Calculated properties

crystal, system, method, shortest adsorbate–surface O–Ti distance [angstrom]
"MoO2Cl2/TiN(100), clean surface", "coverage 0.86 per nm², intact", vdW-DF2, 1.96